First-principles data

Compound	Symmetry	Functional	Result
Rh₆Ti₅Ge	P2/m, #10	DFT-r2SCAN	density of states at the Fermi level 0.35 per eV per atom
Cu₂Bi₂SrO₄Se₂	I4/mmm, #139	r2SCAN+rVV10	width of the hyperbolic region 0.18 eV; mean ε2 over 800–2500 nm (interband only, no Drude term) 6.8
NiAs-type CoSb	-	DFT-r2SCAN	wavelength of the dip in reflectivity 410 nm; reflectivity at the dip 39 %
Rb₃AgP₂O₈	P1̄, #2	r2SCAN shifted to the HSE06 gap	index of refraction at 589 nm along a principal axis tilted 23° from b 1.60; refractive index at 589 nm in a direction 42° from the a axis 2.31; refractive index at 589 nm in a direction 48° from the a axis 2.99